Calculated properties

According to r²SCAN+rVV10, a van der Waals homobilayer of GeI2 (twist angle θ = 0°, AbC BcA stacking) (sites lettered from the bottom, anions in capitals) (remark: not checked against measurements) has an energy difference ΔE from the AbC AbC configuration of 3.75 meV per unit cell.
According to rev-vdW-DF2, a parallel bilayer of CdI2-type ZnBr2 on ZrSe2 midway between AbC AbC and AbC BcA stacking (sites lettered from the bottom, anions in capitals, strained to a common lattice) (remark: not checked against measurements; sensitive to the choice of valence shells) has an energy difference ΔE from the AbC AbC configuration of 19.53 meV per unit cell and a vdW gap d_vdW (atomic plane to atomic plane) of 3.259 Å.
At the rev-vdW-DF2 level, a bilayer of BiTeI (I-Bi-Te from the bottom) on BiTeI (Te-Bi-I from the bottom) in AbC BcA stacking (sites lettered from the bottom, anions in capitals) (remark: not checked against measurements; sensitive to the choice of valence shells) shows an energy difference ΔE from the AbC AbC configuration of 3.79 meV per unit cell and a vdW gap d_vdW (atomic plane to atomic plane) of 3.307 Å.
According to r²SCAN+rVV10, SnSSe(Se-Sn-S)/ZrS2 in AbC BcA stacking, SnSSe on top and its atoms listed from the bottom (sites lettered from the bottom, anions in capitals, strained to a common lattice) (remark: not checked against measurements) has an energy difference ΔE from the AbC AbC configuration of 12.60 meV per unit cell, a vdW gap d_vdW (atomic plane to atomic plane) of 3.178 Å, an electrostatic potential step Δφ across the slab (vacuum above minus below) of -324.7 mV, an interlayer shear frequency ωS in the rigid-layer model of 13.4 cm⁻¹, an interlayer breathing mode frequency in the rigid-layer approximation of 33.0 cm⁻¹ and an interlayer charge transfer (electrons moved from the lower to the upper layer) of 0.42 ×10¹² cm⁻².
According to HSE06-D3(BJ) on r²SCAN+rVV10 geometries, a bilayer of SnSSe (S-Sn-Se from the bottom) on SnS2 in AbC CaB stacking (sites lettered from the bottom, anions in capitals, strained to a common lattice) (remark: not checked against measurements; sensitive to the layer spacing, which this method didn't relax) has an energy difference ΔE from the AbC AbC configuration of 119.55 meV per unit cell.
At the r²SCAN+rVV10 level, a parallel bilayer of CdI2-type ZnBr2 on SnS2 with its upper layer shifted 5/12 of the cell's long diagonal from AbC CaB stacking (sites lettered from the bottom, anions in capitals, strained to a common lattice, AbC AbC is at 1/3) (remark: not checked against measurements) shows an energy difference ΔE from the AbC AbC configuration of 7.34 meV per unit cell, a vdW gap d_vdW (atomic plane to atomic plane) of 3.264 Å and an electrostatic potential step Δφ across the slab (vacuum above minus below) of 89.5 mV.
At the r²SCAN+rVV10 level, a parallel bilayer of CdI2-type PbBr2 with its upper layer shifted 7/12 of the cell's long diagonal from AbC CaB stacking (sites lettered from the bottom, anions in capitals, AbC AbC is at 1/3) (remark: not checked against measurements) shows an energy difference ΔE from the AbC AbC configuration of 8.69 meV per unit cell and a vdW gap d_vdW (atomic plane to atomic plane) of 3.099 Å.
According to HSE06-D3(BJ) on r²SCAN+rVV10 geometries, ZrSSe(S-Zr-Se)/SnSe2 in AbC BcA stacking, ZrSSe on top and its atoms listed from the bottom (sites lettered from the bottom, anions in capitals, strained to a common lattice) (remark: not checked against measurements; sensitive to the layer spacing, which this method didn't relax) has an energy difference ΔE from the AbC AbC configuration of 22.08 meV per unit cell.
According to r²SCAN+rVV10, a bilayer of BiTeCl (Cl-Bi-Te from the bottom) on BiTeCl (Te-Bi-Cl from the bottom) with its upper layer shifted 5/6 of the cell's long diagonal from AbC CaB stacking (sites lettered from the bottom, anions in capitals, AbC AbC is at 1/3) (remark: not checked against measurements) has an energy difference ΔE from the AbC AbC configuration of 56.05 meV per unit cell and a vdW gap d_vdW (atomic plane to atomic plane) of 3.280 Å.
According to rev-vdW-DF2, a parallel bilayer of CdI2-type ZnBr2 on ZrS2 in AbC CaB stacking (sites lettered from the bottom, anions in capitals, strained to a common lattice) (remark: not checked against measurements; sensitive to the choice of valence shells) has an energy difference ΔE from the AbC AbC configuration of 61.94 meV per unit cell and a vdW gap d_vdW (atomic plane to atomic plane) of 3.635 Å.
At the rev-vdW-DF2 level, a parallel bilayer of MgBr2 on ZrSe2 in AbC BcA stacking (sites lettered from the bottom, anions in capitals, strained to a common lattice) (remark: not checked against measurements; sensitive to the choice of valence shells) shows an energy difference ΔE from the AbC AbC configuration of 12.67 meV per unit cell and a vdW gap d_vdW (atomic plane to atomic plane) of 3.245 Å.
According to HSE06-D3(BJ) on r²SCAN+rVV10 geometries, a ZrS2-supported PtSSe layer (S-Pt-Se bottom to top) in the registry halfway between AbC AbC and AbC BcA (sites lettered from the bottom, anions in capitals, strained to a common lattice) (remark: not checked against measurements; sensitive to the layer spacing, which this method didn't relax) has an energy difference ΔE from the AbC AbC configuration of 52.50 meV per unit cell.
At the r²SCAN+rVV10 level, a parallel bilayer of CdI2-type ZnCl2 with its upper layer shifted 5/12 of the cell's long diagonal from AbC CaB stacking (sites lettered from the bottom, anions in capitals, AbC AbC is at 1/3) (remark: not checked against measurements) shows an energy difference ΔE from the AbC AbC configuration of 5.46 meV per unit cell and a vdW gap d_vdW (atomic plane to atomic plane) of 3.154 Å.
At the DFT-LDA level, parallel bilayer MgCl2/PtS2 with MgCl2 uppermost, stacked AbC CaB (sites lettered from the bottom, anions in capitals, strained to a common lattice) (remark: not checked against measurements) shows an energy difference ΔE from the AbC AbC configuration of 46.28 meV per unit cell, a vdW gap d_vdW (atomic plane to atomic plane) of 3.614 Å and an electrostatic potential step Δφ across the slab (vacuum above minus below) of 73.1 mV.
At the r²SCAN+rVV10 level, HfSSe(S-Hf-Se)/HfSe2 in AbC BcA stacking, HfSSe on top and its atoms listed from the bottom (sites lettered from the bottom, anions in capitals, strained to a common lattice) (remark: not checked against measurements) shows an energy difference ΔE from the AbC AbC configuration of 21.36 meV per unit cell, a vdW gap d_vdW (atomic plane to atomic plane) of 3.208 Å, an electrostatic potential step Δφ across the slab (vacuum above minus below) of -90.1 mV, an interlayer shear frequency ωS in the rigid-layer model of 9.5 cm⁻¹, an interlayer breathing mode frequency in the rigid-layer approximation of 26.6 cm⁻¹ and an interlayer charge transfer (electrons moved from the lower to the upper layer) of 0.74 ×10¹² cm⁻².
At the optB86b-vdW level, a HfSe2-supported ZrSSe layer (Se-Zr-S bottom to top) in the registry halfway between AbC AbC and AbC BcA (sites lettered from the bottom, anions in capitals, strained to a common lattice) (remark: not checked against measurements; sensitive to the choice of valence shells) shows an energy difference ΔE from the AbC AbC configuration of 31.92 meV per unit cell and a vdW gap d_vdW (atomic plane to atomic plane) of 3.184 Å.
According to r²SCAN+rVV10, ZrSSe(S-Zr-Se)/ZrS2 in AbC BcA stacking, ZrSSe on top and its atoms listed from the bottom (sites lettered from the bottom, anions in capitals, strained to a common lattice) (remark: not checked against measurements) has an energy difference ΔE from the AbC AbC configuration of 21.61 meV per unit cell, a vdW gap d_vdW (atomic plane to atomic plane) of 3.130 Å, an electrostatic potential step Δφ across the slab (vacuum above minus below) of -54.3 mV, an interlayer shear frequency ωS in the rigid-layer model of 12.2 cm⁻¹, an interlayer breathing mode frequency in the rigid-layer approximation of 35.3 cm⁻¹ and an interlayer charge transfer (electrons moved from the lower to the upper layer) of -0.09 ×10¹² cm⁻².
At the DFT-LDA level, an AbC BcA parallel bilayer of CdI2-structured PbCl2 (sites lettered from the bottom, anions in capitals) (remark: not checked against measurements) shows an energy difference ΔE from the AbC AbC configuration of -24.88 meV per unit cell, a vdW gap d_vdW (atomic plane to atomic plane) of 2.458 Å, an interlayer shear frequency ωS in the rigid-layer model of 22.7 cm⁻¹ and an interlayer breathing mode frequency in the rigid-layer approximation of 28.7 cm⁻¹.